Compound  Symmetry  Method  Result
La2OSeF2  R-3m  r2SCAN+rVV10  maximum n⁷p²/(ρv) for Brillouin scattering 98.0 10⁻⁹ m² s/kg; dn_avg/dP 2.65 10⁻³ per GPa; maximum stress-optic constant C 8.22 per TPa; maximum acousto-optic figure of merit M2 for longitudinal waves 2.46 10⁻¹⁵ s³/kg
Cs2Sn(OH)6  R-3, rhombohedral  r2SCAN+rVV10  maximum n⁷p²/(ρv) for Brillouin scattering 176.7 10⁻⁹ m² s/kg; dn_avg/dP 18.69 10⁻³ per GPa; maximum stress-optic constant C 6.8 per TPa; maximum acousto-optic figure of merit M2 for longitudinal waves 15.77 10⁻¹⁵ s³/kg
Pr(OH)3  P63/m  r2SCAN meta-GGA  maximum n⁷p²/(ρv) for Brillouin scattering 59.3 10⁻⁹ m² s/kg; dn_avg/dP 5.94 10⁻³ per GPa; maximum acousto-optic figure of merit M2 for longitudinal waves 2.44 10⁻¹⁵ s³/kg
Ca2IClF2  P4mm, tetragonal  r2SCAN+rVV10  maximum n⁷p²/(ρv) for Brillouin scattering 179.9 10⁻⁹ m² s/kg; dn_avg/dP 17.96 10⁻³ per GPa; maximum stress-optic constant C 11.8 per TPa; maximum acousto-optic figure of merit M2 for longitudinal waves 22.72 10⁻¹⁵ s³/kg
Pb2I3Br  P21/m, monoclinic  r2SCAN+rVV10  maximum n⁷p²/(ρv) for Brillouin scattering 4093 10⁻⁹ m² s/kg
Rb2BeSiO4  Cmc21, orthorhombic  r2SCAN meta-GGA  maximum n⁷p²/(ρv) for Brillouin scattering 69.9 10⁻⁹ m² s/kg; dn_avg/dP 7.75 10⁻³ per GPa; maximum stress-optic constant C 4.27 per TPa; maximum acousto-optic figure of merit M2 for longitudinal waves 3.22 10⁻¹⁵ s³/kg
Li3Be2I7  Cmce  r2SCAN+rVV10  maximum n⁷p²/(ρv) for Brillouin scattering 732 10⁻⁹ m² s/kg; dn_avg/dP 65.06 10⁻³ per GPa; maximum stress-optic constant C 16.09 per TPa; maximum acousto-optic figure of merit M2 for longitudinal waves 130.96 10⁻¹⁵ s³/kg
ZrOSe  P4/nmm, tetragonal  r2SCAN+rVV10  maximum n⁷p²/(ρv) for Brillouin scattering 321 10⁻⁹ m² s/kg; dn_avg/dP -1.41 10⁻³ per GPa; maximum stress-optic constant C 12.59 per TPa; maximum acousto-optic figure of merit M2 for longitudinal waves 8.66 10⁻¹⁵ s³/kg
RbIBr2  Pnma, orthorhombic  r2SCAN+rVV10  maximum n⁷p²/(ρv) for Brillouin scattering 3241 10⁻⁹ m² s/kg; dn_avg/dP 83.73 10⁻³ per GPa; maximum stress-optic constant C 77.25 per TPa; maximum acousto-optic figure of merit M2 for longitudinal waves 311.78 10⁻¹⁵ s³/kg
YBi2O4I  P4/mmm  r2SCAN+rVV10  maximum n⁷p²/(ρv) for Brillouin scattering 592 10⁻⁹ m² s/kg; dn_avg/dP 9.10 10⁻³ per GPa; maximum stress-optic constant C 17.86 per TPa; maximum acousto-optic figure of merit M2 for longitudinal waves 21.22 10⁻¹⁵ s³/kg
Tl2PO3  Pbca, orthorhombic  r2SCAN+rVV10  maximum n⁷p²/(ρv) for Brillouin scattering 1188 10⁻⁹ m² s/kg; dn_avg/dP 42.11 10⁻³ per GPa; maximum stress-optic constant C 23.46 per TPa; maximum acousto-optic figure of merit M2 for longitudinal waves 105.65 10⁻¹⁵ s³/kg
CdTi2O5  Cmcm  r2SCAN+rVV10  maximum n⁷p²/(ρv) for Brillouin scattering 76.2 10⁻⁹ m² s/kg; dn_avg/dP -0.42 10⁻³ per GPa; maximum stress-optic constant C 7.2 per TPa; maximum acousto-optic figure of merit M2 for longitudinal waves 0.66 10⁻¹⁵ s³/kg
ZnInAlS4  I-4  r2SCAN+rVV10  maximum n⁷p²/(ρv) for Brillouin scattering 454 10⁻⁹ m² s/kg; dn_avg/dP 12.39 10⁻³ per GPa; maximum stress-optic constant C 20.71 per TPa; maximum acousto-optic figure of merit M2 for longitudinal waves 9.47 10⁻¹⁵ s³/kg
Cs2NaAlH6  Fm-3m, cubic  r2SCAN+rVV10  maximum n⁷p²/(ρv) for Brillouin scattering 144 10⁻⁹ m² s/kg; dn_avg/dP 14.68 10⁻³ per GPa; maximum stress-optic constant C 11.8 per TPa; maximum acousto-optic figure of merit M2 for longitudinal waves 6.65 10⁻¹⁵ s³/kg
CsK2As7P4  P-1, triclinic  r2SCAN+rVV10  maximum n⁷p²/(ρv) for Brillouin scattering 9626.9 10⁻⁹ m² s/kg; dn_avg/dP 127.14 10⁻³ per GPa